Calculated properties

When BiCs3SbY (space group Pmmm, #47) is calculated with r2SCAN meta-GGA, the G-modulus is 4 GPa and the E-modulus is 10 GPa.
We ran r2SCAN meta-GGA on YCu3Sc2S6 (space group P31m) and found that its G-modulus is 39 GPa and its E-modulus is 103 GPa.
When Au3NV2 (space group P-3m1, #164) is calculated with r2SCAN meta-GGA, the G-modulus is 49 GPa and the E-modulus is 134 GPa.
We ran r2SCAN+rVV10 on Cd6Cu3In3S14Sn2 (space group P1, #1) and found that its G-modulus is 18 GPa and its E-modulus is 50 GPa.